Calculated properties

Formula	Symmetry	System	Functional	Result
TiRh2Cu	P42/mmc	-	r2SCAN meta-GGA	crystallographic density Dx 9.80 g/cc; energy relative to competing phases 23 meV atom⁻¹; cohesive energy 5.43 eV per atom; D(EF) 0.59 per eV per atom
Cs2CaZrO4	Pbcm	spin-restricted	r²SCAN+rVV10	crystallographic density Dx 5.49 g/cc; cohesive energy 5.42 eV per atom